Simulation summary

[PBEsol] diamond cubic elemental silicon (Fd-3m): shear modulus (Hill average) = 61.20 GPa, Young's modulus (Hill average) = 150.8 GPa, elastic constant C11 = 156.1 GPa, elastic constant C12 = 62.35 GPa, elastic constant C44 = 73.15 GPa, Poisson's ratio (Hill average) = 0.232; vs measured: shear modulus 66.5 GPa, Young's modulus 165 GPa (single crystal, whisker), C11 165.7 GPa (single crystal, 298 K, adiabatic), C12 63.9 GPa (diamond, 300 K), C44 79.56 GPa (cubic, single crystal), Poisson's ratio 0.223 (isotropic aggregate from single-crystal elastic data)
[PET-OMat-S (machine-learned potential)] Sc4FeCo3Rh4 (P2/m): shear modulus (Hill average) = 53.29 GPa, Young's modulus (Hill average) = 140.8 GPa, highest zone-centre vibration of the computed cell = 307.7 cm⁻¹, energy of mixing from ScFeRh and ScCoRh in the Imma structure = -4.851 meV/atom, Poisson's ratio (Hill average) = 0.321, longitudinal speed of sound in a polycrystal = 5.198 km/s